crystal	space group	case	functional	CQ(⁶⁷Zn) [MHz]	nuclear quadrupole coupling asymmetry η	Voronoi spin population of the atom [electrons]	Ns↑ − Ns↓ in the atom's PAW sphere [electrons]	atomic p spin population ρp (PAW sphere) [electrons]	integrated d spin density inside the atomic PAW sphere [electrons]
wurtzite ZnO	P63mc, no. 186	vacancy–Ag complex (V_O–Ag_Zn), charge +2, spin 1/2, about Cs symmetry, nucleus: Zn with 4 O at 1.96 to 2.01 Å, 3.28 Å from the atom with the most spin, mean of 2 alike	HSE06	7.11	0.48	0.001	-0.001	-0.001	0.004